{"formula": "Ru(0001) surface with a monolayer of hydrogen adsorbed at fcc hollow sites", "case": "C atom (in C2H3; bonded to 2 H and C, and to Ru of the surface) of reacted C2H2 (turned into C2H3 (with H from the slab, on Ru)), coverage 0.99 × 10¹⁴ cm⁻²", "xc": "r²SCAN on r²SCAN+rVV10 geometries", "remark": "other products may be lower", "ground-state q_Bader(C) [e]": -0.12, "Bader charge on C in the core-hole state, including the charge of the hole [e]": -1.19, "increase in the adsorbate's Bader electron population with the core hole (an overestimate of the charge transfer)": 0.83}
{"formula": "hydroxylated monoclinic HfO2(-111) surface (2.3 terminal OH/nm², 2.3 bridging OH/nm²)", "case": "C atom (in C5HF6O2; bonded to O and 2 C; one of 2 alike) of reacted hexafluoroacetylacetone (enol) (split into C5HF6O2 (on Hf) and H (on O)), coverage 0.76 × 10¹⁴ cm⁻²", "xc": "r²SCAN on r²SCAN+rVV10 geometries", "remark": "other products may be lower; less sure, as electrons probably drifted into a level that the hole pulls down", "Bader charge on C in the core-hole state, including the charge of the hole [e]": -0.19, "increase in the adsorbate's Bader electron population with the core hole (an overestimate of the charge transfer)": 0.24}
{"formula": "surface-hydroxylated (0001) α-Al2O3 (areal density of bridging OH = 15.3 nm⁻²)", "case": "C atom (in a molecule with no bond to the surface; bonded to H and 2 O) of intact adsorbed HCOOH, coverage 0.73 × 10¹⁴ cm⁻²", "xc": "r²SCAN on r²SCAN+rVV10 geometries", "remark": "less sure, as electrons probably drifted into a level that the hole pulls down", "Bader charge on C in the core-hole state, including the charge of the hole [e]": 0.51, "increase in the adsorbate's Bader electron population with the core hole (an overestimate of the charge transfer)": 0.23}
{"formula": "hydroxylated w-ZnO(0001) with a bridging OH coverage of 5.6 nm⁻²", "case": "C atom (bonded to H and 2 C; one of 5 alike) of intact adsorbed aniline, coverage 0.92 × 10¹⁴ cm⁻²", "xc": "r²SCAN on r²SCAN+rVV10 geometries", "remark": "the slab has an unscreened polarization field; a bond of the surface opens", "ground-state q_Bader(C) [e]": -0.06, "Bader charge on C in the core-hole state, including the charge of the hole [e]": -1.27, "increase in the adsorbate's Bader electron population with the core hole (an overestimate of the charge transfer)": 0.19, "difference between the highest and lowest initial-state C 1s shifts of like atoms [eV]": 0.37}
{"formula": "bare (111)-oriented rhodium surface", "case": "C atom (in C6H18HfN3; bonded to 3 H and N; C-N 1.47 Å; one of 5 alike) of the adsorbed product of the step Hf(NMe2)4 → Hf(NMe2)3* + NMe2*, coverage 1.01 × 10¹⁴ cm⁻²", "xc": "r²SCAN on r²SCAN+rVV10 geometries", "remark": "the product may have lower forms", "ground-state q_Bader(C) [e]": 0.30, "Bader charge on C in the core-hole state, including the charge of the hole [e]": -0.80, "increase in the adsorbate's Bader electron population with the core hole (an overestimate of the charge transfer)": 0.61, "difference between the highest and lowest initial-state C 1s shifts of like atoms [eV]": 0.09}
{"formula": "bare (111)-oriented copper surface", "case": "C atom (in C3H9GeO3; bonded to 3 H and O; one of 3 alike) of reacted Ge(OMe)4 (split into C3H9GeO3 (on Cu) and CH3O (on Cu)), coverage 1.14 × 10¹⁴ cm⁻²", "xc": "r²SCAN on r²SCAN+rVV10 geometries", "remark": "other products may be lower; the hole is probably overscreened in this small cell; a charge-transfer final state, so the main line may lie higher", "Bader charge on C in the core-hole state, including the charge of the hole [e]": -0.58, "increase in the adsorbate's Bader electron population with the core hole (an overestimate of the charge transfer)": 0.56}
{"formula": "Si(100)-(2×1), with one OH and one H on each dimer, and every OH on the same side of the row", "case": "C atom (bonded to 2 H, C and Al; one of 3 alike) of intact adsorbed AlEt3, coverage 0.85 per nm²", "xc": "r²SCAN on r²SCAN+rVV10 geometries", "ground-state q_Bader(C) [e]": -0.65, "Bader charge on C in the core-hole state, including the charge of the hole [e]": -1.32, "increase in the adsorbate's Bader electron population with the core hole (an overestimate of the charge transfer)": 0.08, "difference between the highest and lowest initial-state C 1s shifts of like atoms [eV]": 0.36}
{"formula": "bare (110)-oriented tungsten surface", "case": "C atom (in C5O5W; bonded to O and W; one of 3 alike) of the adsorbed product of the step W(CO)6 → W(CO)5* + CO*, coverage 0.88 × 10¹⁴ cm⁻²", "xc": "r²SCAN on r²SCAN+rVV10 geometries", "remark": "the product may have lower forms", "ground-state q_Bader(C) [e]": 0.91, "Bader charge on C in the core-hole state, including the charge of the hole [e]": 0.28, "increase in the adsorbate's Bader electron population with the core hole (an overestimate of the charge transfer)": 0.94, "difference between the highest and lowest initial-state C 1s shifts of like atoms [eV]": 0.11}
{"formula": "α-cristobalite SiO2 (101) with silanol number αOH = 4.9 nm⁻² (single silanols)", "case": "C atom (in C6H18HfN3; bonded to 2 H, N and C; one of 2 alike) of the adsorbed product of the step O-Hf(NEtMe)3* + NH3 → O-Hf(NH2)(NEtMe)2* + HNEtMe (earlier: Hf(NEtMe)4 binds at O-H and loses NEtMe as HNEtMe), coverage 0.61 × 10¹⁴ cm⁻²", "xc": "r²SCAN on r²SCAN+rVV10 geometries", "remark": "the product may have lower forms", "ground-state q_Bader(C) [e]": 0.40, "Bader charge on C in the core-hole state, including the charge of the hole [e]": -0.72, "increase in the adsorbate's Bader electron population with the core hole (an overestimate of the charge transfer)": 0.07, "difference between the highest and lowest initial-state C 1s shifts of like atoms [eV]": 0.06}
{"formula": "amorphous Si3N4 with 4.3 NH2 and 4.3 NH per nm²", "case": "C atom (bonded to 3 H and N; one of 2 alike) of intact adsorbed HNMe2, coverage 0.86 per nm²", "xc": "r²SCAN on r²SCAN+rVV10 geometries", "remark": "one small patch, and a learned potential made the glass; the surface is metastable, as it has a lower form", "ground-state q_Bader(C) [e]": 0.30, "Bader charge on C in the core-hole state, including the charge of the hole [e]": -0.77, "increase in the adsorbate's Bader electron population with the core hole (an overestimate of the charge transfer)": 0.14, "difference between the highest and lowest initial-state C 1s shifts of like atoms [eV]": 0.22}
{"formula": "gaseous tris(tert-butyl)aluminium (Al(tBu)3)", "case": "C atom (bonded to 3 C and Al; one of 3 alike), free gas-phase molecule", "xc": "r²SCAN on r²SCAN+rVV10 geometries", "ground-state q_Bader(C) [e]": -0.54, "Bader charge on C in the core-hole state, including the charge of the hole [e]": -1.24}
{"formula": "clean TiN(100)", "case": "C atom (bonded to H, N and 2 C; one of 2 alike) of intact adsorbed SiH3(NiPr2), coverage 0.86 × 10¹⁴ cm⁻²", "xc": "r²SCAN on r²SCAN+rVV10 geometries", "ground-state q_Bader(C) [e]": 0.40, "difference between the highest and lowest initial-state C 1s shifts of like atoms [eV]": 0.21}
{"formula": "gaseous tetramethylethylenediamine (tmeda)", "case": "C atom (bonded to 3 H and N; one of 4 alike), free gas-phase molecule", "xc": "r²SCAN on r²SCAN+rVV10 geometries", "ground-state q_Bader(C) [e]": 0.39, "Bader charge on C in the core-hole state, including the charge of the hole [e]": -0.75}
{"formula": "bare (110)-oriented molybdenum surface", "case": "C atom (bonded to 3 H and C; one of 2 alike) of intact adsorbed tricarbonyl(2,3-dimethylbutadiene)ruthenium, coverage 0.89 × 10¹⁴ cm⁻²", "xc": "r²SCAN on r²SCAN+rVV10 geometries", "remark": "at best metastable, as a reacted form is lower", "ground-state q_Bader(C) [e]": 0.00}
{"formula": "4H-carborundum", "case": "Zr_{Si}, 4H phase, q = 0, Si lattice site with 4 Si–C distances of 1.88–1.89 Å", "xc": "r²SCAN", "C Bader charge averaged over 4 atoms located 2.1 Å from the center of the defect [e]": -2.58, "net Bader charge of one carbon atom located 3.0 Å from the centre of the defect [e]": -2.71, "Si Bader charge averaged over 9 atoms located 3.1 Å from the center of the defect [e]": 2.75, "net Bader charge of one silicon atom located 3.2 Å from the centre of the defect [e]": 2.73, "C Bader charge averaged over 2 atoms located 3.6 Å from the center of the defect [e]": -2.73, "net Bader charge of one silicon atom located 4.9 Å from the centre of the defect [e]": 2.72}
{"formula": "clean (001) face of TiSi2 in the C54 structure", "case": "C atom (bonded to 2 H, C and Ga; one of 2 alike) of intact adsorbed GaEt3, coverage 0.64 × 10¹⁴ cm⁻²", "xc": "r²SCAN on r²SCAN+rVV10 geometries", "remark": "the thin slab distorts; the surface is metastable, as it has a lower form; at best metastable, as a reacted form is lower", "ground-state q_Bader(C) [e]": -0.33, "Bader charge on C in the core-hole state, including the charge of the hole [e]": -1.15, "increase in the adsorbate's Bader electron population with the core hole (an overestimate of the charge transfer)": 0.48, "difference between the highest and lowest initial-state C 1s shifts of like atoms [eV]": 0.12}
{"formula": "Ir(111)-(2×2)-O (θ = 1/4, fcc sites)", "case": "C atom (bonded to H, 2 C and Co; one of 5 alike) of intact adsorbed CoCp(CO)2, coverage 0.98 × 10¹⁴ cm⁻²", "xc": "r²SCAN on r²SCAN+rVV10 geometries", "remark": "partly dissociated, with a bond stretched by over 18%; at best metastable, as a reacted form is lower; a bond of the surface opens", "ground-state q_Bader(C) [e]": -0.17, "Bader charge on C in the core-hole state, including the charge of the hole [e]": -1.25, "increase in the adsorbate's Bader electron population with the core hole (an overestimate of the charge transfer)": 0.79, "difference between the highest and lowest initial-state C 1s shifts of like atoms [eV]": 0.29}
{"formula": "clean RuAl(110)", "case": "C atom (in C5MoO5; bonded to O and Mo, and to 2 Ru of the surface; one of 2 alike) of reacted Mo(CO)6 (split into C5MoO5 (on Al and Ru) and CO (on Al and Ru)), coverage 1.00 × 10¹⁴ cm⁻²", "xc": "r²SCAN on r²SCAN+rVV10 geometries", "remark": "other products may be lower", "ground-state q_Bader(C) [e]": 0.31, "Bader charge on C in the core-hole state, including the charge of the hole [e]": -0.33, "increase in the adsorbate's Bader electron population with the core hole (an overestimate of the charge transfer)": 1.00, "difference between the highest and lowest initial-state C 1s shifts of like atoms [eV]": 0.18}
{"formula": "gaseous N,N'-diisopropylformamidine (HiPr-fmd)", "case": "C atom (bonded to 3 H and C; the lower in binding energy of 2 such; one of 2 alike), free gas-phase molecule", "xc": "r²SCAN on r²SCAN+rVV10 geometries", "ground-state q_Bader(C) [e]": -0.02, "Bader charge on C in the core-hole state, including the charge of the hole [e]": -1.09}
{"formula": "ZrO2(-111) (monoclinic, clean surface)", "case": "C atom (in C4F4; bonded to F and C, and to O of the surface) of reacted hexafluorobutadiene (split into C4F4 (on O and Zr) and 2 × F (on Zr)), coverage 0.75 × 10¹⁴ cm⁻²", "xc": "r²SCAN on r²SCAN+rVV10 geometries", "remark": "other products may be lower; less sure, as electrons probably drifted into a level that the hole pulls down", "Bader charge on C in the core-hole state, including the charge of the hole [e]": 0.50, "increase in the adsorbate's Bader electron population with the core hole (an overestimate of the charge transfer)": 1.05}
{"formula": "bare NiAl(110)", "case": "C atom (bonded to 3 H and N; one of 2 alike) of intact adsorbed HNMe2, coverage 1.08 per nm²", "xc": "r²SCAN on r²SCAN+rVV10 geometries", "remark": "the hole is probably overscreened in this small cell", "Bader charge on C in the core-hole state, including the charge of the hole [e]": -0.81, "increase in the adsorbate's Bader electron population with the core hole (an overestimate of the charge transfer)": 0.34}